the first intermediate in the aqueous cleavage of the Ge-O bond of Ge(OH)3-OSiH3 (a cluster model of SiGe's oxide) by OH⁻ (6 further explicit waters, etchant at 1 mol/L, associative path; at this point: adduct) was studied in B3LYP-D4/C-PCM, where its Ge–O distance to the leaving group equals 1.834 Å.
Within B3LYP-D4/C-PCM, the first reaction intermediate formed when H₃PO₄ breaks the Ge-O bond of Ge(OH)₃-OGe(OH)₃ (a model cluster for GeO₂) in water (2 further explicit waters, etchant at 1 mol/L, associative path; at this point: adduct) is found to have a Ge–O distance to the leaving group of 1.809 Å.
Within B3LYP-D4/C-PCM, the first transition state in the aqueous cleavage of the Ge-O bond of Ge(OH)3-OGe(OH)3 (a cluster model of GeO2) by H3PO4 (no further explicit waters, etchant at 1 mol/L, associative path; at this point: Ge-O forms and H transfer) is found to have a Ge–O distance to the leaving group of 1.870 Å, an abs(ν_imag) of 456 cm^-1, a germanium–oxygen separation along the forming bond of 2.027 Å and an angle between the incoming and leaving groups at the reaction center of 86 °.